1. SnWS$_2$Se$_2$ (space group P-3m1): r²SCAN+rVV10 (remark: without LO-TO splitting) maximum zone-center phonon frequency (no LO-TO splitting) 377 cm^-1